First-principles data

an O interstitial defect near the Al$_{2}$O$_{3}$–GaN(0001) interface (0.1 Å into the amorphous Al2O3 from interface 2, the N face, (000-1), of GaN against Al2O3, bonded to 3 Al at charge 0, bonded to 3 Al at charge -2, Fermi level at the VBM of GaN, against O2 molecules) was studied in r2SCAN (remark: one site in one model; the defect moves or rebonds away from this site; not checked against measurements), where its formation energy (charge 0) equals 0.51 eV.
A Lu–Nb defect pair ($\mathrm{Lu_{Hf}}$–$\mathrm{Nb_{Hf}}$) in monoclinic hafnium dioxide (lowest formation energy configuration for each q) was studied in DD-r2SCAN (remark: not checked against measurements), where its transition level above valence band (+1/0) equals 0.77 eV, its pressure coefficient of the transition level's height above the valence band (+1/0) equals 1 meV/GPa and its pressure coefficient of the transition level's depth below the conduction band (+1/0) equals 7 meV/GPa.
the reaction Al(N(CH$_{3}$)$_{2}$)2* + CuCl* → Al(N(CH$_{3}$)$_{2}$)2Cl* + Cu* on Al/Cu-terminated θ-CuAl$_{2}$(101) was studied in RPBE//rev-vdW-DF2, where its activation barrier from the separately adsorbed reactants equals 0.01 eV.
Within HISS, an interstitial H atom in periclase (magnesia) (overall spin moment 0 μB when the defect charge is +1, 1 μB when it is 0) (remark: one charge is never the lowest (negative U); one vibration describes it poorly; from an extrapolated curve; such barriers missed their lab check, and real ones can be far lower) is found to have a classical capture barrier from the configuration-coordinate curves (electron capture at charge +1) of 0.49 eV and a Marcus capture barrier (electron capture at charge +1) of 0.35 eV.
Within LAK on r2SCAN geometries, an In atom (bonded to 5 O; 2.19 Å from the defect) at an O vacancy (charge +2; the missing O was bonded to 2 In and 2 Zn; nearest metals Zn at 2.1 Å, In at 2.2 Å, In at 2.3 Å, Zn at 2.5 Å and Ga at 2.7 Å) in a-InGaZnO$_{4}$ (cooling rate 3 K/ps) (remark: such values missed their lab check, which had only other elements; a learned potential made the glass; includes a lasting rearrangement of the glass; the sign means little, as η is near 1) is found to have a quadrupole coupling C_Q of ¹¹⁵In of -198 MHz.
A neutral Mg atom on Al's site in pristine (11-20) facet of AlN (calculated in a cell of 1.07 square nanometers) was studied in r2SCAN+rVV10 (remark: this method missed its lab check; a state is metallic, and so sensitive to the k-mesh), where its segregation energy from the fifth atomic layer to the third atomic layer (negative if favourable) equals -0.17 eV.
Within r2SCAN, W diffusion by exchange with a vacancy in RuAl (ruthenium monoaluminide) [Pm-3m] (W on an Ru site next to an Ru vacancy, the lowest-energy complex having W shifted to Al's site, μ limits set by elemental references or spontaneous vacancies, other phases excluded) (remark: this method missed its lab check; an upper bound; diffusion in real samples may be far faster) is found to have an activation energy of diffusion with equilibrium vacancies (Ru-rich) of 3.55 eV and an activation energy of diffusion with equilibrium vacancies (Al-rich) of 2.13 eV.
Within DD-r2SCAN, a C–H defect pair ($\mathrm{C_{O}}$–$\mathrm{H_{i}}$) in c-indium sesquioxide (overall spin moment 1 μB when the defect charge is 0, 0 μB when it is -1) (remark: one charge is never the lowest (negative U); such values missed their lab check) is found to have a relaxation energy (charge 0, from the geometry of charge -1) of 0.91 eV, a Huang Rhys factor (charge 0, from the geometry of charge -1) of 24, an effective phonon energy (charge 0, along the 0/-1 configuration coordinate) of 33 meV, a relaxation energy (charge -1, from the geometry of charge 0) of 1.08 eV, a Huang Rhys factor (charge -1, from the geometry of charge 0) of 26 and an effective phonon energy (charge -1, along the 0/-1 configuration coordinate) of 38 meV.
Within ωB97M-V/SMD//B3LYP-D4, the aqueous cleavage of the Si-O bond of Si(CH$_{2}$CH$_{2}$CF$_{3}$)(OH)$_{2}$-OSiH$_{3}$ (a cluster model of a low-k film or a silane's monolayer) by HF$_{2}$⁻ (plus 3 explicit H2O, etchant conc. 1 M, proceeding associatively) (remark: this method missed its lab check) is found to have a Gibbs energy barrier at 25 °C (largest rise from the reactants or any minimum reached first) of 52.2 kJ/mol, a log10 of the Eyring rate per bond in s⁻¹ (25 °C, 1 mol/L of etchant) of 3.7 and a log10 of the second-order Eyring rate constant per bond in L mol⁻¹ s⁻¹ (25 °C, dilute limit) of 3.7.
the F-43m InAs host with calcium incorporated at 3.12% of the indium lattice positions (5.6×10²⁰ cm⁻³) (periodic doping, neutral charge state, lattice vectors held at pristine r2SCAN+rVV10 values, SOC off) was studied in r2SCAN (remark: the same calculation in HSE06 missed its lab check), where its rise of the absorption edge equals 0.476 eV, its optical effective mass of the holes equals 0.550 m_e and its unscreened plasma energy equals 1.18 eV.
The band of the Si-C stretch of CH3 bonded to Si (one mode per cell) at the reacting site after the step SiH3CH3(g) → SiH3* + CH3* (at the two atoms of one dimer (bare Si and bare Si)) on Si(001)-2×1 with all other surface sites capped by H (cell covering 2.4 square nanometres) was studied in PBEsol (remark: the product may have lower forms), where its harmonic wavenumber equals 673 cm-1.
Within PBEsol, the band of the antisymmetric Si-Cl stretch of Cl bonded to Si (one mode per cell) at the reacting site before the step O-H* + O-Si(nPr)Cl2* → (O)2Si(nPr)Cl* + HCl (earlier: Si(nPr)Cl3 binds at O-H and loses Cl as HCl) on OH-terminated amorphous SiO$_{2}$ (4.1 OH nm⁻²) (cell covering 1.5 square nanometres) (remark: not checked against measurements; one small patch, and a learned potential made the glass; rough, from few k-points) is found to have an infrared intensity (per cell, summed over both in-plane directions) of 200 km/mol.
an intermediate complex in the ligand exchange TaH$_{2}$Cl$_{3}$ + BH$_{3}$ → TaH$_{3}$Cl$_{2}$ + BH$_{2}$Cl in the gas phase (on the singlet surface, new bonds made with the old ones still present) was studied in ωB97X-D3(BJ), where its entropy at 298 K and 1 bar relative to the separated reactants equals -159.1 J/(mol K), its Ta-B distance (additional bond between the two reactants) equals 2.33 Å, its Ta-B Mayer bond order (additional bond between the two reactants) equals 0.39, its Ta-H distance (additional bond between the two reactants) equals 2.02 Å, its Ta-H Mayer bond order (additional bond between the two reactants) equals 0.31 and its total Hirshfeld charge on the first reactant's atoms equals 0.06 e.
An Y–vacancy defect pair ($\mathrm{Y_{Al}}$–$\mathrm{Vac_{Al}}$) in w-aluminium nitride (charge 0, spin 3/2, about Cs symmetry, nucleus: Al with 4 N at 1.82 to 1.89 Å, 3.19 Å from the atom with the most spin, mean of 2 alike) was studied in r2SCAN on HSE06 geometries, where its quadrupole coupling eQVzz/h of ²⁷Al equals 4.24 MHz and its net spin on the atom (in its Voronoi cell) equals -0.001 electrons.
Within HSE06 ΔSCF on r2SCAN+rVV10 geometries, a C atom (in C8H17Cu2N2; bonded to 3 H and C; C-C 1.53 Å; one of 4 alike) of the adsorbed product of the step O-H* + [Cu(iPr-amd)]2 → O-Cu2(iPr-amd)* + HiPr-amd (iPr-amd = N,N'-diisopropylacetamidinato) on hydroxylated α-Al2O3(0001), with 15.3 bridging OH per nm² (coverage 0.73 per nm²) (remark: not checked against measurements; the product may have lower forms) is found to have a core-level C 1s binding-energy shift (relative to C bonded to 3 H and C in gaseous [Cu(iPr-amd)]2, C-C 1.53 Å) of -0.56 eV.
A Ga atom (neighbours O at 1.82, 1.91, 1.91, 1.95 and 1.96 Å; nearest metal Ga at 2.87 Å) in amorphous In-Ga mixed oxide with a molar In-to-Ga ratio of 1:5 (pristine, quenched model 5) was studied in r2SCAN (remark: not checked against measurements; a learned potential made the glass), where its initial-state Ga 1s binding-energy shift (relative to its element's mean in the defect-free film) equals -0.42 eV.
Within optB86b-vdW, a heterostructure of monolayer GaS on polar monolayer CuBiP$_{2}$S$_{6}$ (GaS(√3×√3)/polar layer(1×1), interlayer twist 30°, polar layer strained to commensurability, its Cu-free face at the interface, its dipole away from the interface) (remark: not checked against measurements) is found to have an interlayer spacing between the facing atomic planes of 3.120 Å and an electrostatic potential step (vacuum above minus below) of -0.281 V.
A C atom (bonded to 3 H and N; one of 6 alike) of intact adsorbed HfCp(NMe2)3 on bare Cu(100) (coverage 0.99 per nm²) was studied in r2SCAN on r2SCAN+rVV10 geometries, where its Bader charge of C (ground state) equals 0.28 e, its Bader charge of C (with the core hole, counting its charge) equals -0.80 e, its adsorbate's gain of Bader electrons with the core hole (which overstates the charge transfer) equals 0.56 and its range of the initial-state C 1s shifts over the like atoms (highest less lowest) equals 0.12 eV.
the F-43m AlP host with germanium incorporated at 3.12% of the aluminum lattice positions (7.6×10²⁰ cm⁻³) (periodic dopants in the neutral charge state, lattice vectors of the r2SCAN-relaxed undoped host, spin-orbit effects omitted) was studied in TASK on r2SCAN geometries (remark: not checked against measurements; one dopant per cell can't show mixed charge states; dopant states pin the Fermi level, so the carrier count is an estimate), where its number of free electrons per dopant equals 0.17.
the protolytic elimination of CH$_{3}$CHCH$_{2}$ from Mo(CH$_{2}$CHCH$_{2}$)$_{4}$ + HCl to form Mo(CH$_{2}$CHCH$_{2}$)$_{3}$Cl in the gas phase was studied in PBE0-D3(BJ)//ωB97X-D3(BJ) (remark: the same calculation in ωB97M-V missed its lab check on transition metals' reaction enthalpies), where its reaction enthalpy at 298 K equals -64.2 kJ/mol.
Within HSE06, a Be–vacancy defect pair ($\mathrm{Be_{B}}$–$\mathrm{Vac_{N}}$) in h-boron nitride (at the measured lattice, charge +1, spin 1/2, about Cs symmetry, nucleus: Be with 3 N at 1.56 to 1.92 Å, part of the defect, 3.0 Å from the atom with the most spin) (remark: this charge is never the stable one) is found to have a principal ⁹Be hyperfine value (smallest in size) of -0.79 MHz, a principal ⁹Be hyperfine value (middle in size) of 1.66 MHz and a principal ⁹Be hyperfine value (largest in size) of 1.70 MHz.
An O atom (bonded to 1 Si at 1.70 Å, 2 Hf at 2.19 to 2.28 Å and 1 Zr at 2.33 Å; bonded to the added Si; 4.4 Å into the orthorhombic Hf0.5Zr0.5O2 from the electrode's outer plane that the polarization points towards) at Si on Zr's site (3.5 Å into the orthorhombic Hf0.5Zr0.5O2 from the electrode's outer plane that the polarization points towards) in a stack of orthorhombic Hf$_{0.5}$Zr$_{0.5}$O$_{2}$ sandwiched between W(001) electrodes with 6.0 additional O atoms/nm² was studied in LAK ΔSCF on r2SCAN geometries (remark: atoms' shifts narrowly missed their lab check; one small model of the interface; the stack has a lower, rebuilt form; atoms move off their sites), where its core-level O 1s binding-energy shift (relative to the same atom without the defect) equals 1.82 eV.
Within PBEsol ΔSCF on r2SCAN+rVV10 geometries, a C atom (in C2H6In; bonded to 3 H and In; C-In 2.17 Å) of reacted InMe3 (split into C2H6In (on In and P) and CH3 (on P)) on clean (110)-oriented InP surface (θ = 0.68 nm⁻²) (remark: not checked against measurements; other products may be lower) is found to have a core-level C 1s binding-energy shift (relative to C bonded to 3 H and In in gaseous InMe3) of -1.36 eV.
Within RPBE//r2SCAN+rVV10, the reaction Sc(acnac)2* + F* + Hacnac(g) → Sc(acnac)3* + HF(g) (acnac = 4-iminopent-2-en-2-olate) at a top Sc atom (originally bonded to 5 F) on ScF3(100) at its fivefold site (1.62 nm² cell) (remark: not checked against measurements; a state may be metastable; crowded by its periodic images; includes a rearrangement of the surface) is found to have a reaction energy of the ligand's uptake of 2.02 eV.